First-principles data

When Cu2Pb2PBi3 (space group C2) is calculated with r2SCAN, the volume is 30.0 Å3/atom.
When RuBC (space group P2_1/m) is calculated with mBEEF, the DOS within ~0.4 eV of EF is 0.396 states/eV per atom.
When PdPbS4 (space group P2/m) is calculated with optPBE-vdW, the DOS within ~0.2 eV of EF is 0.348 states/eV per atom.
We ran vdW-DF3-opt2 on PbHgNaSb (space group F-43m) and found that its G_VRH is 9.89 GPa, its Hill Young's modulus EH is 27.16 GPa, its stiffness matrix element C11 is 50.38 GPa, its stiffness matrix element C12 is 28.22 GPa, its stiffness matrix element C44 is 9.17 GPa and its ν_VRH is 0.373.
When Y3TaO7 (space group Cmcm) (-3% biaxial strain in the (010) plane) is calculated with HSE06, the calculated band-gap energy is 4.93 eV.
We ran PBEsol on Pd4Ta (space group I4/m) and found that its DOS within ~0.2 eV of EF is 0.828 states/eV per atom.
We ran WC on L12 Mn3Ge and found that its net magnetization is 1.75 μ_B/atom. When Mn3Ge (D0_22, I4/mmm) is measured, the saturation moment per atom is 0.23 μB (298 K, composition Mn3.4Ge).
We ran GFN1-xTB (tight binding) on Pt7Ge (space group Fm-3m) and found that its stiffness matrix element C11 is 170.1 GPa, its stiffness matrix element C12 is 152.6 GPa and its stiffness matrix element C44 is -9.28 GPa.